amorphous SiO2 with 4.1 OH per nm², reaction Mo(cht)(CO)3 → Mo(cht)(CO)2* + CO (Mo(cht)(CO)3 = tricarbonyl(cycloheptatriene)molybdenum) at a full inhibitor layer of acetic acid (bound by AcOH + OH* → C2H3O2* + H2O; 3.4 per nm²), less one molecule per cell,, 1.45 nm² cell, gas at 10 Pa by transition-state theory on r²SCAN+rVV10 (remark: not checked against measurements; from a constrained structure, not a true saddle; one patch of a glass that a learned potential made; the slab has a lower form; with estimated vibrations) => log10 of the net rate per site in s⁻¹, ignoring competing reactions (150 °C) -18.6, log10 of the net rate per site in s⁻¹, ignoring competing reactions (250 °C) -15.3, log10 of the net rate per site in s⁻¹, ignoring competing reactions (350 °C) -13.0
reactant complex for gas-phase oxidative addition of CH3OH to Ni(CO)3 to give NiH(CH3O)(CO)3, spin multiplicity 1 by ωB97M-V//ωB97X-D3(BJ) (remark: not checked against measurements) => enthalpy at 298 K relative to the separated reactants -24.3 kJ/mol
rocksalt ZrN, (111) single crystal, in-plane transport perpendicular to [10-1], fully diffuse surface scattering (p = 0) by r²SCAN + a Boltzmann size-effect model (remark: not checked against measurements; its bulk resistivity comes from a calculation that missed its lab check; the phonons aren't converged) => square-wire resistivity at 295 K (5 nm wide) 27.5 μΩ cm, square-wire resistivity at 295 K (10 nm wide) 20.5 μΩ cm, square-wire resistivity at 295 K (20 nm wide) 17.1 μΩ cm
amorphous InGaZnO4 of low density (5.24 g/cm³), Zn atom (bonded to 4 O; to 5 O without the defect; 2.38 Å from the defect) at an O vacancy (charge +2; the missing O was bonded to 1 In, 1 Ga and 2 Zn; nearest metals In at 2.3 Å, Zn at 2.4 Å, Zn at 2.5 Å, Ga at 2.8 Å and Zn at 3.4 Å) by r2SCAN meta-GGA (remark: such values missed their lab check; a learned potential made the glass) => quadrupole coupling C_Q of ⁶⁷Zn 10.6 MHz, field-gradient asymmetry η 0.41
bare Ru(0001) slab, tricarbonyl(trimethylenemethane)ruthenium adsorbed on a full inhibitor layer of butanethiol (bound by BuSH → C4H9S* + ½ H2; 5.7 per nm²), less one molecule per cell,, in-plane cell area 1.57 nm² by r²SCAN+rVV10 (remark: not checked against measurements; the adsorbed precursor has a lower state, perhaps behind a barrier) => molecular adsorption energy (negative if bound) -0.52 eV
clean Al(110) surface after uptake of 2.2 F atoms/nm², removal of one surface atom as AlF(g), 0.90 nm² slab cell by RPBE//r²SCAN+rVV10 (remark: not checked against measurements; an upper bound) => removal energy (at the easiest site found, with any ligands taken from the surface) 1.60 eV
a free-standing (011) film of 8 cation layers cut from polar orthorhombic (Pca21) ZrO2, polar axis c, with 1 H2O taken up on each face and 1 × (H⁺ taken off on the positive face and H⁺ added on the negative face) per 38 Å² cell by r²SCAN+rVV10 (remark: not checked against measurements) => mean cation Bader charge in cation layer 7 (counted from the polarization's positive face) 2.68 e, mean cation Bader charge in cation layer 8 (counted from the polarization's positive face) 2.65 e
atomic F adsorbed on Mo(110) by detailed balance with unit sticking on optB88-vdW//rev-vdW-DF2 (remark: the same calculation in rev-vdW-DF2 missed its lab check on binding energies) => log10 of the desorption rate constant in s⁻¹ (200 °C) -40.1, log10 of the desorption rate constant in s⁻¹ (300 °C) -30.6, log10 of the desorption rate constant in s⁻¹ (400 °C) -23.9
ordered Sc0.125Al0.875N (Cm), iron at an interstitial site, alloy with an ordered atomic arrangement by r²SCAN with HSE06 band edges (remark: a lower state may be missing; less sure for a partly filled d or f shell; an unsure finite-size correction; the host's gap may be too narrow) => transition level above valence band (+3/+2) 0.96 eV, transition level below conduction band (+3/+2) 4.38 eV
Si(111) surface with all other surface sites capped by H, reaction GaCl3(g) → GaCl2* + Cl* (dissociative adsorption) at two neighbouring top atoms (bare Si and bare Si), in-plane supercell area 1.15 nm² by r²SCAN+rVV10 => length of the new Ga-Si bond in the product 2.37 Å, length of the new Cl-Si bond in the product 2.11 Å
a-TiO2 slab with 4.1 surface OH per nm², MoOF4 adsorbed, in-plane cell area 1.46 nm² by transition-state theory on HSE06-D3(BJ)//r²SCAN+rVV10 (remark: not checked against measurements; one patch of a glass that a learned potential made) => Arrhenius activation energy of molecular desorption (250 °C) 1.26 eV, log10 of the rate constant of molecular desorption in s⁻¹ (150 °C) 3.1, log10 of the rate constant of molecular desorption in s⁻¹ (250 °C) 6.0, log10 of the rate constant of molecular desorption in s⁻¹ (350 °C) 7.9, log10 of the rate constant of molecular desorption in s⁻¹ (450 °C) 9.3
an isolated pair of neutral Zr and Nb atoms, lowest electronic state found, spin-unrestricted by scalar-relativistic Hartree-Fock (remark: unlike r2SCAN's) => net number of unpaired spins (0.35 Å apart) 3, net number of unpaired spins (1.6 Å apart) 3
amorphous Ga-Zn oxide (Ga:Zn = 1:2), O atom (neighbours Ga at 1.87 Å (which has 3 O), Zn at 1.94 Å (4 O), Zn at 1.95 Å (3 O); 2.6 Å from the defect) at an O vacancy holding one H (charge 0; as H on metal; the missing O was bonded to 2 Ga and 1 Zn; nearest metals Zn at 1.9 Å, Ga at 2.0 Å, Ga at 2.0 Å, Zn at 2.5 Å and Ga at 3.3 Å) by r2SCAN meta-GGA (remark: not checked against measurements; a learned potential made the glass; it may ionize in a larger cell; this form is never the stable one in HSE06) => isotropic ¹⁷O hyperfine coupling -44.6 MHz, principal ¹⁷O hyperfine value (smallest in size) -33.8 MHz, principal ¹⁷O hyperfine value (middle in size) -34.2 MHz, principal ¹⁷O hyperfine value (largest in size) -65.8 MHz
non-crystalline In-Ga oxide of metal composition In:Ga = 2:1, O atom (bonded to 2 In and 1 Ga; 2.86 Å from the defect) at interstitial H (charge -1; as H on metal; nearest metals Ga at 1.8 Å, In at 1.8 Å, In at 2.9 Å, Ga at 3.0 Å and Ga at 3.3 Å) by r2SCAN meta-GGA (remark: such values missed their lab check; a learned potential made the glass; usually not the lowest form at this charge) => quadrupole coupling C_Q of ¹⁷O 4.69 MHz, field-gradient asymmetry η 0.46
dissociation of adsorbed SiBr into adsorbed Br and Si atoms on the Si-terminated (111) surface of C54-TiSi2 by harmonic transition-state theory on RPBE//rev-vdW-DF2 => log10 of the forward rate constant in s⁻¹ (200 °C) 9.4, log10 of the forward rate constant in s⁻¹ (300 °C) 10.0, log10 of the forward rate constant in s⁻¹ (400 °C) 10.4
H2 adsorbed at the bare (010) face of β-Ga2O3, coverage 0.73 per nm², reacted: split into H (on Ga) and H (on O), 1 H-H bond opened by rev-vdW-DF2//r²SCAN+rVV10 (remark: the surface is metastable, as it has a lower form; other products may be lower) => reactive adsorption energy from the gas (negative if exothermic) -0.90 eV